Computed values

FeB (iron boride) in P-6m2, +2.25% biaxial strain in (11-20), no Poisson relaxation by GGA-PBEsol => density of states within about 0.2 eV of the Fermi energy 0.488 states/eV per atom, average Fermi velocity 3.329 10⁵ m/s, energy difference ΔE with respect to the unstrained lattice 18.69 meV per atom, mean in-plane stress (negative in compression) 15.92 GPa
DyCoSi3 (dysprosium cobalt silicide) in I4mm by GGA-PBEsol => density of states within about 0.2 eV of the Fermi energy 1.630 states/eV per atom, spin polarisation near the Fermi level -83.63 %, maximum site-projected spin moment 4.687 Bohr magnetons